First-principles data

Crystal, Symmetry, Case, Method, Remark, Energy of substitution [eV]
Sc3Cu2Ga3, Cmcm, "Hf_Sc (next to 4 Cu, 7 Ga and 4 Sc), 1 in 18", vdW-DF-cx, doubtful: it includes the strain energy of another functional's geometry, 0.39
indium(III) phosphide, -, "B_In, 1 in 16", TM, doubtful: it includes the strain energy of another functional's geometry, 1.08
Sc12TiIn3, P4/mmm, "Al_In (site 1 of 2), 1 in 6", r²SCAN+SOC, -, 0.27
Ti2NbMo3, C2, "Hf_Mo (next to 6 Mo, 4 Nb and 4 Ti), 1 in 12", SevenNet-0 (machine-learned potential), -, 0.49